Simulation summary

| Formula | Space group | System | Theory | Remark | Result |
|---|---|---|---|---|---|
| orthorhombic Mg2AgGaSe2S2 | Fmm2 | - | DFT-LDA | - | volume 22.7 Å3/atom |
| PdAuAgIn | I-4m2 | (100) surface, 8.3 Å film | r²SCAN | - | E_vac − EF 4.42 eV |
| orthorhombic Au8AgIn2 | Immm | (001) surface, 11.8 Å slab | WC | - | N(E) within ~0.2 eV of EF 0.328 states/eV per atom |
| Nb3Mo13 | Pm-3m | Re substituting for Mo (site 3 of 4), 1 in 26 | r²SCAN | - | lattice constant a 6.345 Å; mean distance between the dopant and its 8 nearest neighbours 2.734 Å; ΔV/V (per-atom volumes) -0.200 % |
| cubic BN | F-43m | B-site Fe, on 1 of 27 sublattice sites | r²SCAN | - | lattice constant a 3.649 Å; mean distance between the dopant and its 4 nearest neighbours 1.805 Å; ΔV/V (per-atom volumes) 3.325 % |
| monoclinic Cd2Hg4ZnTe7 | Cm | Te-site Bi (site 4 of 7), on 1 of 21 sublattice sites | r²SCAN | doubtful: two programs disagree under PBEsol | unit cell dimension c 26.49 Å |
| Hf2Pt2S3Se5 | - | sheet | DFT-LDA | doubtful | electron affinity χ 5.19 eV |
| tetragonal TiW2 | I4/mmm | - | WC | - | N(E) within ~0.2 eV of EF 0.974 states/eV per atom; average Fermi velocity 4.279 10⁵ m/s |
| tetragonal Ca2MnPd9 | P4/mmm | neutral Pd vacancy (site 2 of 4), calculated in a cell of 24 atoms | r²SCAN | - | N(E) within ~0.4 eV of EF 0.669 states/eV per atom; spin polarisation of the electronic states near the Fermi level -10.69 %; net spin magnetic moment per cell 10.51 Bohr magnetons; largest atomic spin magnetic moment 4.298 Bohr magnetons |
| Mg2HgS3 | Fdd2 | (010) surface, 18.2 Å film | HSE | - | calculated band gap 2.95 eV |
| tetragonal MgPd2Cu | I4/mmm | Pd-site Cd (site 1 of 2), on 1 of 16 sublattice sites | r²SCAN | - | N(E) within ~0.4 eV of EF 0.265 states/eV per atom |
| tetragonal Ta3Si | I-4 | (100) surface, 10.2 Å slab | HSE | doubtful: it includes the strain energy of another functional's geometry | specific surface energy 2.99 J m-2 |